First-principles data

initially bare α-Al2O3(0001), then modified (added HCl: 0.7 per nm²), recoil ejection of Cl from the surface, T = 0 K, cell area A = 1.37 nm², outward recoil ⊥ surface, outermost Cl bound to 1 surface Al
functional: r2SCAN meta-GGA
remark: on a coarse k-mesh that may miss the band edges
computed energy gap of the slab prior to the recoil event: 5.26 eV

monoclinic ZrO2(-111), initially bare, with O replaced by 2 Cl at 3.0 per nm², recoil ejection of Zr from the surface, surface-normal outward recoil, Zr with 4 Zr-O / 2 Zr-Cl bonds to the surface, 2.35 Å below the topmost atom, lateral cell 1.33 nm², 0 K
functional: r2SCAN meta-GGA
remark: on a coarse k-mesh that may miss the band edges
computed energy gap of the slab prior to the recoil event: 3.58 eV

bare low-quartz SiO2(0001), reconstructed with surface siloxane bridges, plus 3.5 added HCl per nm², recoil ejection of OH from the surface, recoil group: whole OH, direction: outward normal, surface attachment: 1 O-Si bond, depth of group's O below highest atom: 0.72 Å, cell: 1.44 nm², temperature: 0 K
functional: r2SCAN meta-GGA
remark: on a coarse k-mesh that may miss the band edges
computed energy gap of the slab prior to the recoil event: 6.43 eV